DFT results

[r²SCAN+rVV10 with HSE06 band edges] Pm-3m Ca3SnO(100) on Fm-3m BaSe(100): valence offset (film less substrate) = 3.44 eV, conduction offset (film less substrate) = 1.02 eV
[r²SCAN+rVV10 with HSE06 band edges] cubic PbS(100)/cubic InAs(110) interface, coincidence cell 2: valence offset (film less substrate) = -0.142 eV, conduction offset (film less substrate) = 0.0102 eV